Calculated properties

With r²SCAN, we obtain for CdRuTeO6 (P-31c) an ab-plane effective electron mass of 0.98 m₀.

With r2SCAN+rVV10, we obtain for RaSr2P2 (P-3m1) an ab-plane effective electron mass of 0.80 m₀ and an electron effective mass along the c axis of 0.63 m₀.

Calculations on Na3Sc2PuS6 (C2/m) with r²SCAN yield an effective electron mass at 7° to the a direction of 20 m₀ and a m_e* along b of 21 m₀.

Calculations on Cs4RbK3Cl8 (R-3m) with r2SCAN+rVV10 yield an ab-plane effective electron mass of 0.43 m₀ and an electron effective mass along the c axis of 0.46 m₀.

With r²SCAN, we obtain for KCuMnS2 (Cmme) an electron effective mass along a of 1.1 m₀, a m_e* along b of 1.1 m₀ and an electron effective mass along the c axis of 2.6 m₀.

Calculations on RbSeS4 (P-1) with r2SCAN+rVV10 yield an effective electron mass at 4° to the a direction of 0.43 m₀, an electron effective mass at 6° from the b axis of 4.4 m₀ and an effective electron mass at 4° to the ab-plane normal of 15 m₀.

With r2SCAN+rVV10, we obtain for C3H8O6P2Zn (P2_1/c) an effective mass of electrons at an angle of 11° to the normal of the (100) plane of 0.60 m₀, a m_e* along b of 0.83 m₀ and an electron effective mass in a direction tilted 11 degrees from the c axis of 1.3 m₀.

Calculations on Sc(NO3)2(OH)·3H2O (P-1) with r2SCAN+rVV10 yield a conduction-band effective mass at 13° from [1−11] of 2.4 m₀, a conduction-band effective mass at 13° from [11−1] of 3.1 m₀ and a conduction-band effective mass at 12° from [1−1−1] of 14 m₀.